Simulation summary

alpha-cristobalite SiO2 (101) surface carrying 4.9 × 10¹⁴ single silanols/cm², band of the bend of CH bonded to two C and Hf (the 6th highest in wavenumber of 6 such; 6 modes per cell) at the reacting site before the step O-Hf(C5H5)2Cl* + H2O → O-Hf(C5H5)2(OH)* + HCl (earlier: HfCp2Cl2 binds at O-H and loses Cl as HCl), A_cell = 1.6 nm²
functional: rev-vdW-DF2
remark: not checked against measurements
infrared intensity (per cell, field normal to the surface): 41 km/mol